According to PBEsol on HSE06 geometries, a Zr–C defect pair (ZrSi–CSi) in α-quartz SiO2 (P3_221) (charge +1, spin 1/2, about C1 symmetry, nucleus: Si with 4 O at 1.60 to 1.63 Å, 3.4 Å from the atom with the most spin) has a Voronoi spin population of the atom of 0.000 electrons.
According to RPBE at r2SCAN's lattice, a N substitutional on O (NO) in C-type Y2O3 (charge +4, C1 symmetry, local vibrational mode: the 2nd highest of 3, an asymmetric O-N-O stretch) (remark: its lab check passed, but had no case like this) has an ω_harm of 878 cm⁻¹.
According to RPBE on r2SCAN geometries, Au migration by the vacancy mechanism in TaN (P-6m2) (on N's site, paired with a vacancy of N) (remark: the same calculation in r2SCAN missed its lab check; may not be converged with the cell's size) has an extrinsic diffusion activation energy (fixed vacancy concentration) of 2.84 eV.
According to rev-vdW-DF2, the reaction Ru(acac)2(CO)2* → Ru(CH3C(O)CHC(CH2)O)(acac)(CO)2* + H* on Ru(10-15) precovered with 1.2 acac per nm² (1.69 nm² cell, acac: acetylacetonate) (remark: this method missed its lab check on clean surfaces' barriers; any barrier to entering the layer is left out) has an apparent activation energy relative to the gas-phase reactant of -2.80 eV.
At the B3LYP-D4/C-PCM level, the first transition state in the aqueous oxidation of the Si-Ge bond of Si(GeH3)3-GeH3 (a cluster model of SiGe) by H2O2 with NH3 (3 further explicit waters, etchant at 1 mol/L, its parts already together, multistep oxidation; at this point: Si-O forms) shows a Si–Ge distance to the leaving group of 2.394 angstrom, an absolute value of the imaginary frequency of 73 cm⁻¹, a d(Si–O) of the forming bond of 2.238 angstrom and an entering group–reaction centre–leaving group angle of 85 °.
At the harmonic transition-state theory on RPBE//rev-vdW-DF2 level, the Langmuir–Hinshelwood step WCl6* + AlH3* → WCl5* + AlH3Cl* on W(110) (remark: close to its periodic image, so may depend on the cell's size; the path may rise further; only an estimate, as no saddle converged; further bonds break past the saddle) shows a lg(k_f/s⁻¹) at 200 °C, site-normalised, unit coverages of 3.4, a lg(k_f/s⁻¹) at 300 °C, site-normalised, unit coverages of 4.8, a lg(k_f/s⁻¹) at 400 °C, site-normalised, unit coverages of 5.7 and a base-10 logarithm of the per-site reverse rate constant in s⁻¹ at 300 °C and unit coverages of -24.6.
At the r2SCAN level, a Ga atom (with a share of the trapped electrons; neighbours O at 1.87, 1.96 and 2.02 Å; nearest metal Ga at 2.53 Å; 5.79 Å from the defect) at interstitial H (charge -1; as a hydroxyl; nearest metals Ga at 2.5 Å, Ga at 2.5 Å, Ga at 2.7 Å, Ga at 2.9 Å and Ga at 3.1 Å) in Ga2O3 with an amorphous structure (remark: such values missed their lab check; a learned potential made the glass; metals trap two of the electrons; the sign means little, as η is near 1) shows a ⁷¹Ga C_Q of 22.9 MHz and an asymmetry parameter η of the electric field gradient tensor of 0.99.
At the HSE06 level, C on Si's site near the interface of nitrided SiO2 on 4H-SiC(11-20) (2.3 Å into the 4H-SiC from interface 1, at a site bonded to 3 C + 1 N) (remark: one site in one model) shows a total spin magnetisation in charge state +1 of 1 Bohr magnetons, a minimum bond length at the C atom (C–N bond), charge state +1 of 1.369 angstrom, an IAO charge of the C atom, charge state +1 of 0.29 e and a peak single-atom spin from Hirshfeld population analysis, on C, in the +1 charge state of 0.55 Bohr magnetons.
At the rev-vdW-DF2 level, the reaction 5 Ni2Al3(s) + Ni(iPr-amd)2(g) → 11 NiAl(s) + 4 AlN(s) + 15/2 C(s) + 17/2 CH4(g) (iPr-amd: N,N'-diisopropylacetamidinate) (remark: this method missed its lab check, putting depositions too far uphill) shows a ΔE_elec of reaction of -15.51 eV, a ΔG_rxn (200 °C, each gas at 1 bar) of -20.81 eV, a ΔG_rxn (300 °C, each gas at 1 bar) of -21.74 eV and a ΔG_rxn (400 °C, each gas at 1 bar) of -22.65 eV.
At the HSE06 on r2SCAN geometries level, an O atom (bonded to 2 Ga and 1 Zn; 3.62 Å from the defect) at an O vacancy holding one H (charge -1; as H on metal; the missing O was bonded to 2 Ga and 1 Zn; nearest metals Ga at 1.7 Å, Zn at 2.0 Å, Ga at 2.5 Å, Zn at 3.0 Å and Ga at 3.1 Å) in amorphous gallium zinc oxide with an atomic Ga:Zn ratio of 2:1 (remark: such values missed their lab check; a learned potential made the glass; metals trap two of the electrons) shows a ¹⁷O quadrupolar coupling constant C_Q of 6.49 MHz.
At the rev-vdW-DF2 level, Co(iPr-dad)2 adsorbed on Co/Si-terminated CoSi(100) precovered with 1.9 N(CH3)2 per nm² (1.56 nm² cell, iPr-dad: 1,4-diisopropyl-1,4-diazabutadiene) shows a shortest interfacial H–Co bond, adsorbate H to surface Co of 1.81 angstrom, a shortest interfacial N–Si bond, adsorbate N to surface Si of 2.10 angstrom, a shortest interfacial C–Co bond, adsorbate C to surface Co of 2.02 angstrom, a longest C-C bond length in the adsorbate of 1.53 angstrom, a maximum Co–N bond distance in the adsorbate of 1.97 angstrom and a maximum C–N bond distance in the adsorbate of 1.50 angstrom.
At the HSE06+D3(BJ) level, W-on-Hf substitution near the interface between an amorphous HfO2 overlayer and a WSe2 monolayer (layer: amorphous HfO2, distance from interface 1: 1.8 Å, bonded atoms: 5 O) (remark: one site in one model; shallow levels aren't counted; includes a wider rearrangement of the stack) shows a stable charge state with the Fermi level at the VBM of monolayer WSe2 of 2 e and an equilibrium charge state (E_F at the 1L-WSe2 CBM) of 0.00 e.